First-principles data

Crystal  Space group  Case  Method  Remark  Surface energy [J/m2]
delafossite PdCoO₂  -  (112̄0) facet, film thickness 5.7 Å  DFT-PBEsol  doubtful: it includes the strain energy of another functional's geometry  1.81
orthorhombic InGa₂P₃  Imm2, No. 44  (100) facet, film thickness 7.9 Å  DFT (r2SCAN)  doubtful: it includes the strain energy of another functional's geometry  0.80
monoclinic PtPd  C2/m, No. 12  (100) facet, film thickness 13.7 Å  DFT-PBE  -  1.47
tetragonal SrSnP  P4/nmm, No. 129  (100) facet, film thickness 6.5 Å  DFT-PBEsol  -  0.74
tetragonal Co₂ZrSi₂  I4/mmm, No. 139  (100) facet, film thickness 9.3 Å  DFT-PBE  -  2.71
trigonal Te  -  (0001) facet, film thickness 7.9 Å  DFT (r2SCAN)  doubtful: it includes the strain energy of another functional's geometry  0.68
trigonal AgCuAl  P3m1, No. 156  (112̄0) facet, film thickness 4.2 Å  PET-MAD-S 1.6 (machine-learned potential)  -  1.31
B20 NiSi  P2₁3, No. 198  (001) facet, film thickness 9.0 Å  DFT (r2SCAN)  doubtful: it includes the strain energy of another functional's geometry  1.00
hexagonal HfNi₂Sb  P6₃/mmc, No. 194  (101̄0) facet, film thickness 7.2 Å  MACE-MPA-0 (machine-learned potential)  -  1.78
TaNbC2  P-6m2  (11-20) surface, 5.5 Å film  DFT (r2SCAN)  -  2.25
tetragonal TiZrCN  P4/mmm, No. 123  (110) facet, film thickness 4.5 Å  DFT (r2SCAN)  -  1.48
wurtzite GaN  P63mc  (10-10) surface, 8.4 Å film  PET-MAD-S 1.6 (machine-learned potential)  -  1.83